Calculated properties

A C atom (bonded to 3 H and Si; one of 3 alike) of intact adsorbed trimethyl(pyrrolidino)silane on dehydrated amorphous SiO2 surface exposing strained silicon atoms and bearing 1.4 free OH groups per square nanometer (surface coverage 0.69 nm⁻²) was studied in HSE06 ΔSCF on r2SCAN+rVV10 geometries (remark: not checked against measurements; one small patch, and a learned potential made the glass; the surface is metastable, as it has a lower form), where its core-level C 1s binding-energy shift (relative to C bonded to 3 H and Si in gaseous SiMe3(NC4H8)) equals 0.89 eV.
Within DFT (r2SCAN), an As_i center in Dy2O3 (space group No. 206) is found to have an arsenic Bader net charge at a total defect charge of +5 of 2.69 e, an arsenic Bader net charge at a total defect charge of +3 of 1.63 e, an arsenic Bader net charge at a total defect charge of +1 of 0.53 e, an arsenic Bader net charge at a total defect charge of -1 of -0.67 e and an arsenic Bader net charge at a total defect charge of -3 of -1.59 e.
Within DFT (r2SCAN), cleavage fracture on a (0001) plane decorated with P_Ru substitutional defects in Ru (space group No. 194) (1 P per 4 primitive in-plane unit cells (planar density 3.95 × 10¹⁴ cm⁻²), electrically neutral cell, fracture plane between layers initially 2.13 Å apart) (remark: this method missed its lab check) is found to have a change in relaxed work of separation per P atom (bulk-to-surface segregation energy, negative if embrittling) of -1.77 eV and a change in relaxed work of separation ΔW_sep/W_sep,0 relative to the pure crystal of -19.6 %.
Within DFT (PBEsol), BaTiO3 (space group P4mm) (tetragonal perovskite structure, in shear on (010) along [001], other stresses relaxed) (remark: not checked against measurements; in r2SCAN the structure is unstable, or nearly so, even before it's strained; earlier instabilities weren't tested) is found to have a shear strain (engineering) at peak stress of 14 %.